Calculated properties

rhombohedral Tl2Pb2O3 (R-3m) was studied in vdW-DF3-opt2, where its vacuum level offset ΔE_vac between the two sides of an isolated layer equals 0.00 eV.
Within rev-vdW-DF2, As2Te2S (R-3m) is found to have a vacuum level offset ΔE_vac between the two sides of an isolated layer of 0.00 eV.